First-principles data

CdSbO2F in P21/m / HSE06+D3(BJ) (remark: doubtful: the cell is unstable against strain in DFT) / bulk modulus: 61 GPa
LaY₃Fe₄C₄ in I4mm / MACE-MPA-0 (machine-learned potential) / bulk modulus: 91 GPa
Cd₄HgSe₂Te₃ in Imm2 / Stillinger-Weber (force field) / bulk modulus: 46 GPa
Tl2MoO2S2 in C2/c / GGA-PBEsol / bulk modulus: 17 GPa
Be₂Cd₂S₃Se in P3m1 / GGA-PBEsol / bulk modulus: 66 GPa
YRu₂Ga₂C in P4/mmm / GGA-PBEsol / bulk modulus: 178 GPa
Ti₄Zn in I4/mmm / HSEsol (remark: doubtful: it relaxed to a cell whose proportions differ from the given one's by over 8%) / bulk modulus: 129 GPa
LaAgZnIn in F4̄3m / MACE-MPA-0 (machine-learned potential) / bulk modulus: 58 GPa
Ge₂In₂STe₄ in P3̄m1 / DFT-LDA (remark: doubtful: the cell is unstable against strain in DFT) / bulk modulus: 38 GPa
AgGaSe₂ in P4̄m2 / GGA-PBEsol / bulk modulus: 60 GPa; vs experiment: AgGaSe2 (chalcopyrite, I-42d): bulk modulus 54.8 GPa
CsInTe₂ in C2 / GGA-PBEsol / bulk modulus: 10 GPa
Rh₂Cu₃ in R3̄m / GGA-PBEsol / bulk modulus: 210 GPa
RbKH₂I₄ in I222 / GGA-PBEsol / bulk modulus: 10 GPa
TiAuIn in F4̄3m / GGA-PBEsol / bulk modulus: 119 GPa
LuSbO₄ in P2/c / HSE / bulk modulus: 150 GPa
ScRhPd₂ in P4/mmm / GGA-PBEsol / bulk modulus: 182 GPa
BaSrCu₄O₆ in C2/m / HSE / bulk modulus: 97 GPa
Ca₃MgAg₂ in P4/mmm / PET-MAD-S 1.6 (machine-learned potential) / bulk modulus: 35 GPa
Sc₆AlSn in P4/mmm / GGA-PBEsol / bulk modulus: 69 GPa
CuInCl4 in I-4 / GGA-PBEsol / bulk modulus: 5 GPa
Nb3V2Cr in Cmmm / PET-OMat-S (machine-learned potential) / bulk modulus: 175 GPa
HfRh₂Pt in P4/mmm / HSE / bulk modulus: 250 GPa
ZrOTe in P4/nmm / r²SCAN / bulk modulus: 45 GPa
CuAgAl₂Se₂Te₂ in P1 / GGA-PBEsol / bulk modulus: 60 GPa
RbIrSe₂ in R3̄m / GGA-PBEsol / bulk modulus: 63 GPa
TlHHfF₆ in P1 / SevenNet-0 (machine-learned potential) / bulk modulus: 10 GPa
BaPb₂O₃ in C2/c / GGA-PBEsol / bulk modulus: 39 GPa
Cu₂SiS₂Te in Imm2 / GGA-PBEsol / bulk modulus: 80 GPa
Co₄AlIn₂Ge in Pmmm / PET-OMat-S (machine-learned potential) / bulk modulus: 140 GPa
Nb6SnBi in Pm-3 / HSE / bulk modulus: 177 GPa
CdHgZn2Se4 in P3m1 / PET-OMAD-S+D3(BJ) (machine-learned potential) / bulk modulus: 60 GPa
ZnBr₃ in C2 / GAM / bulk modulus: 8 GPa